CdPbTe$_{2}$ [P3m1, trigonal] by GGA-PBE -> reciprocal of the direction-averaged inverse hole effective mass 0.521 m_0, C11 35.43 GPa, C12 19.16 GPa, C13 20.18 GPa, C33 38.85 GPa